ordered GeTe₀.₅Se₀.₅ (Pm); r²SCAN0 (remark: doubtful: it includes the strain energy of another functional's geometry); mixing enthalpy with respect to R3m GeTe and R3m GeSe 21.15 meV/atom